Calculated properties

crystal	symmetry	case	theory	remark	highest optical phonon frequency at Γ [cm^-1]
intermetallic VMo$_{3}$	Fm$\bar{3}$m	-	optB86b-vdW	without LO-TO splitting	274
intermetallic CoPd$_{2}$Ni$_{5}$	Cmmm	-	EAM (force field)	without LO-TO splitting	288
SeSn$_{3}$Te$_{2}$	P$\bar{3}$m1	under uniaxial strain of +1% in the [0001] direction, other dimensions fixed	PET-OMAD-S (machine-learned potential)	without LO-TO splitting	134
SrB2S4	I4/m	-	PBEsol	without LO-TO splitting	780
Co2B	Fddd	-	SevenNet-l3i5 (machine-learned potential)	without LO-TO splitting	528
In$_{3}$LiSb$_{2}$Te$_{2}$	P$\bar{4}$m2	-	PET-MAD-S 1.6 (machine-learned potential)	without LO-TO splitting	317
intermetallic Ir$_{8}$Co	I4/mmm	-	PBEsol	without LO-TO splitting	207
intermetallic Cu$_{6}$Pb	R$\bar{3}$m	-	PET-MAD-S 1.6 (machine-learned potential)	without LO-TO splitting	217
Co$_{2}$TiSi$_{2}$ (cobalt titanium silicide)	I4/mmm	-	HSE06	without LO-TO splitting	566
intermetallic VCu$_{3}$	P6$_{3}$/mmc	-	SevenNet-0 (machine-learned potential)	without LO-TO splitting	266
ordered AlTe$_{0.5}$S$_{0.5}$	P4/mmm	-	PBEsol	without LO-TO splitting	292
PdSeSi	Pca2$_{1}$	-	PBEsol	without LO-TO splitting	379
Al8N4P2SbAs	Cm	-	PET-OMat-S (machine-learned potential)	without LO-TO splitting	711
Ba2LuGaAu2Te6	C2/m	-	PBEsol	without LO-TO splitting	160
In5Ga2Sb7	R3m	-	PBEsol	without LO-TO splitting	201
SrAu2Zn2	P4/nmm	-	HSE06	without LO-TO splitting	173